Calculated properties

| Crystal | Space group | System | Method | Result |
|---|---|---|---|---|
| Zn2Si2As3P | C2, #5 | (100)-oriented surface, half a plane of As termination above ZnSi | r2SCAN meta-GGA | outward displacement of the outermost As atoms relative to the slab centre 0.12 Å |
| K2CuF4 | Cmce | (110) surface, ending in F over KF | r2SCAN meta-GGA | outward displacement of the outermost F atoms relative to the slab centre -0.20 Å |
| AlY2Si2 | Immm, #71 | (011)-oriented surface, half a plane of Al termination above YSi | r2SCAN meta-GGA | outward displacement of the outermost Al atoms relative to the slab centre -0.33 Å |
| V3AlO9 | C2/c, #15 | (100)-oriented surface, half a plane of Al termination above O | r2SCAN meta-GGA | outward displacement of the outermost Al atoms relative to the slab centre -1.38 Å |
| rock-salt YSb | Fm-3m, #225 | (110)-oriented surface, YSb termination above YSb | r²SCAN+rVV10 | outward displacement of the outermost Y atoms relative to the slab centre -0.21 Å; outward displacement of the outermost Sb atoms relative to the slab centre 0.17 Å |
| CuY4Te2Se | P2/m, #10 | (111)-oriented surface, Y termination above Y and CuTe2Se | r²SCAN+rVV10 | outward displacement of the outermost Y atoms relative to the slab centre -0.27 Å |
| In2Co3O8 | C2/m, #12 | (100)-oriented surface, In termination above 4 O | r2SCAN meta-GGA | outward displacement of the outermost In atoms relative to the slab centre -0.84 Å |
| SrCaCu2As2 | P-3m1 | (10-12) surface, ending in As over Cu | r2SCAN meta-GGA | outward displacement of the outermost As atoms relative to the slab centre -0.10 Å |
| Ni2GeO4 | Fd-3m | (111) surface, ending in half a plane of Ni over 4 O | r²SCAN+U | outward displacement of the outermost Ni atoms relative to the slab centre -0.44 Å |
| VAgTeO5 | P2_1/c, #14 | (011)-oriented surface, AgO termination above Te and O | r2SCAN meta-GGA | outward displacement of the outermost O atoms relative to the slab centre -0.03 Å; outward displacement of the outermost Ag atoms relative to the slab centre -0.40 Å |
| GaPdY | Pnma, #62 | (001)-oriented surface, Ga termination above Pd | r2SCAN meta-GGA | outward displacement of the outermost Ga atoms relative to the slab centre -0.08 Å |
| BeNa2GeO4 | P2_1/c, #14 | (10-2)-oriented surface, Na termination above O | r2SCAN meta-GGA | outward displacement of the outermost Na atoms relative to the slab centre -0.15 Å |
| GeSiO4 | P3_121, #152 | (01-11)-oriented surface, half a plane of GeO2 termination above GeO2 and Si | r2SCAN meta-GGA | outward displacement of the outermost Ge atoms relative to the slab centre -0.33 Å |
| euclase (BeAlSiO5H) | - | (001)-oriented surface, H termination above O | r2SCAN meta-GGA | outward displacement of the outermost H atoms relative to the slab centre 0.20 Å |
| ZrGeO4 | I41/a | (101) surface, ending in ZrO over O | r2SCAN meta-GGA | outward displacement of the outermost Zr atoms relative to the slab centre -0.30 Å; outward displacement of the outermost O atoms relative to the slab centre 0.24 Å |
| Hf6CoGa2 | P-62m | (10-10) surface, ending in Hf over Ga | r2SCAN meta-GGA | outward displacement of the outermost Hf atoms relative to the slab centre -0.09 Å |
| Pt3MnO6 | Cmmm, #65 | (100)-oriented surface, half a plane of O termination above half a plane of Pt, half a plane of O and MnPtO2 | r2SCAN meta-GGA | outward displacement of the outermost O atoms relative to the slab centre -0.24 Å |
| AlGaS3 | Cc, #9 | (010)-oriented surface, GaS (out of AlGaS3) termination above AlS2 (out of AlGaS3) and AlGaS3 | r2SCAN meta-GGA | outward displacement of the outermost Ga atoms relative to the slab centre -0.68 Å; outward displacement of the outermost S atoms relative to the slab centre 0.08 Å |
| Rh2YbGe2 | I4/mmm, #139 | (103)-oriented surface, Rh termination above Ge | r2SCAN meta-GGA | outward displacement of the outermost Rh atoms relative to the slab centre -0.27 Å |
| Zn9Ag2Y3 | Immm, #71 | (100)-oriented surface, Zn9Ag2Y3 termination above Zn9Ag2Y3 | r2SCAN meta-GGA | outward displacement of the outermost Ag atoms relative to the slab centre -0.16 Å |
| Ir3Ge | I4/mcm, #140 | (101)-oriented surface, Ir termination above IrGe | r2SCAN meta-GGA | outward displacement of the outermost Ir atoms relative to the slab centre -0.20 Å |
| LaOS | Cmce, #64 | (311)-oriented surface, O2S termination above La4S2 | r2SCAN meta-GGA | outward displacement of the outermost O atoms relative to the slab centre -0.20 Å; outward displacement of the outermost S atoms relative to the slab centre 0.70 Å |
| Sn2La | Cmmm, #65 | (001)-oriented surface, half a plane of La2Sn termination above 3 Sn | r2SCAN meta-GGA | outward displacement of the outermost La atoms relative to the slab centre -0.22 Å; outward displacement of the outermost Sn atoms relative to the slab centre -0.09 Å |
| Pd2SmGe2 | I4/mmm, #139 | (001)-oriented surface, half a plane of Sm termination above Ge | r2SCAN meta-GGA | outward displacement of the outermost Sm atoms relative to the slab centre -0.44 Å |